{"formula": "H-covered GaN(0001)-(2×2) surface with N adatoms", "case": "neutral Sn atom on Ga's site, periodic surface cell, 1.05 nm²", "xc": "r2SCAN+rVV10", "remark": "the dopant has lost some of that site's bonds; the polar slab has an unscreened field", "Bader charge of the Sn atom (in the third atomic layer) [e]": 1.47}
{"formula": "Al1 As4 In3", "sg": "P-43m, #215", "case": "Sn_In center, chemically ordered alloy", "xc": "r2SCAN+rVV10", "Bader charge on Sn for defect charge state q = +1 [e]": 0.86}
{"formula": "cadmoselite (cadmium selenide)", "case": "Sn_Cd center", "xc": "r2SCAN+rVV10", "remark": "this charge state isn't settled", "Bader charge on Sn for defect charge state q = +2 [e]": 1.35, "Bader charge on Sn for defect charge state q = 0 [e]": 0.94}
{"formula": "SnF4(001)", "case": "top Sn atom (originally bonded to 6 F) carrying 2 acac (the surface has 2 F fewer), 1.65 nm² cell", "xc": "r2SCAN+rVV10", "Bader charge q of the tin atom [e]": 2.72, "total ligand charge by Bader partitioning [e]": -1.07, "outward atomic displacement of Sn [Å]": 1.23, "shortest bond distance from the Sn atom to the surface [Å]": 2.22, "number of bonds anchoring the tin atom to the surface that remain": 4}
{"formula": "ZB indium arsenide", "case": "Sn_As center", "xc": "r2SCAN+rVV10", "Bader charge on Sn for defect charge state q = -1 [e]": -0.30}
{"formula": "macedonite (lead titanate)", "case": "Sn_Pb center", "xc": "r2SCAN", "Bader charge on Sn for defect charge state q = +2 [e]": 2.54, "Bader charge on Sn for defect charge state q = 0 [e]": 1.47}
{"formula": "polar orthorhombic zirconia", "case": "Sn_Zr center", "xc": "r2SCAN", "remark": "this charge state isn't settled", "Bader charge on Sn for defect charge state q = +2 [e]": 2.61}
{"formula": "4H-silicon carbide", "sg": "P6_3mc, #186", "case": "Sn_C center, substitutional site 2b, coordination number 4 with Si ligands, mean bond length at the site 1.88 Å", "xc": "r2SCAN", "remark": "this charge state isn't settled; may be far off, from a poor partition", "Bader charge on Sn for defect charge state q = +3 [e]": -0.35, "Bader charge on Sn for defect charge state q = +2 [e]": -0.79}
{"formula": "molybdenite (molybdenum disulfide)", "sg": "P6_3/mmc, #194", "case": "Sn_Mo center", "xc": "r2SCAN+rVV10", "remark": "this charge state isn't settled", "Bader charge on Sn for defect charge state q = 0 [e]": 1.60}
{"formula": "4H-SiC(000-1) with hydrogen surface termination", "case": "neutral Sn atom on Si's site, slab area 0.98 nm² per cell", "xc": "r2SCAN+rVV10", "remark": "charges from the smooth valence density", "Bader charge of the Sn atom (in the second atomic layer) [e]": 1.54, "Bader charge of the Sn atom (in the fourth atomic layer) [e]": 1.57, "Bader charge of the Sn atom (in the sixth atomic layer) [e]": 1.53}
{"formula": "clean rutile SnO2(110) surface", "case": "top Sn atom (originally bonded to 5 O) carrying 2 acac (the surface has 2 H on its O atoms), 1.29 nm^2 surface supercell", "xc": "r2SCAN+rVV10", "remark": "a state may be metastable; sensitive to the slab's thickness", "Bader charge q of the tin atom [e]": 2.62, "total ligand charge by Bader partitioning [e]": -1.29, "outward atomic displacement of Sn [Å]": 1.03, "shortest bond distance from the Sn atom to the surface [Å]": 2.08, "number of bonds anchoring the tin atom to the surface that remain": 4}
{"formula": "FeSi-type RuSi", "sg": "P213", "case": "Sn on Si's site", "xc": "r2SCAN", "Bader charge on Sn for defect charge state q = 0 [e]": 0.70}